Compound & Space group & Method & Formation energy [eV/atom] \\
\hline
Fe3NS2 & #119 & r²SCAN & -0.34 \\
NiPd2Zn & Fm-3m & r²SCAN & -0.28 \\
Cs4PtAu2 & I-42d & HSEsol & -0.08 \\
Cs2Pd3Se4 & #69 & HSEsol & -0.93 \\